First-principles data

r²SCAN run on Sr₂Sc₂Sn₂O (I4/mmm) finished: G = 40 GPa, Young's modulus = 97 GPa
r²SCAN run on SrBi2O6 (P-31m) finished: G = 38 GPa, Young's modulus = 98 GPa
r²SCAN run on Hf₂TcAl (Fm3̄m) finished: G = 67 GPa, Young's modulus = 177 GPa
r²SCAN run on Ga7AlAs8 (F-43m) finished: G = 47 GPa, Young's modulus = 117 GPa
r²SCAN+U+rVV10 run on Mg₂MnF₆ (P3̄1m) finished: G = 44 GPa, Young's modulus = 115 GPa
r²SCAN+rVV10 run on Bi4InSe7 (P-3m1) finished: G = 14 GPa, Young's modulus = 37 GPa
r²SCAN run on ScNi₂Si₃ (I4/mmm) finished: G = 84 GPa, Young's modulus = 212 GPa
r²SCAN run on BaFe2Al9 (P6/mmm) finished: G = 50 GPa, Young's modulus = 124 GPa
r²SCAN run on Li4Sn3 (Immm) finished: G = 21 GPa, Young's modulus = 52 GPa
r²SCAN run on wolframite-type InNbO₄ finished: G = 68 GPa, Young's modulus = 181 GPa
r²SCAN run on Nb₄BeC₂ (Cmcm) finished: G = 127 GPa, Young's modulus = 322 GPa
r²SCAN run on Nd₃Ta₂N₆ (I4/mmm), spin polarisation off finished: G = 93.9 GPa, Young's modulus = 240 GPa